| crystal | system | functional | remark | result |
|---|---|---|---|---|
| amorphous SiO2 at a free-OH density of 1.4 nm⁻² | reaction Si(acnac)* + Hacnac(g) → Si(acnac)2* + H* (on O) (acnac = 4-iminopent-2-en-2-olate) at a top Si atom (originally bonded to 4 O), cell area 1.45 nm² | r²SCAN+rVV10 | not checked against measurements; a state may be metastable; another Si also takes a fifth neighbour, which the equation doesn't show; one patch of a glass that a learned potential made; the site is in a strained three-membered ring; the surface is metastable, as it has a lower form | ligand uptake energy (negative = exothermic) -0.62 eV |
| bare monoclinic HfO2(-111) | surface Hf atom (bonded to 6 O, and to Cl of the adsorbate; 0.9 Å below the adsorbate-free surface's top heavy atom; one of 3 alike) beside intact adsorbed Si2Cl6, coverage 0.76 per nm² | r²SCAN+rVV10 | at best metastable, as a reacted form is lower | shortest Hf–O bond 2.02 Å; longest Hf–O bond 2.26 Å; d(Hf–Cl_ads) 2.70 Å |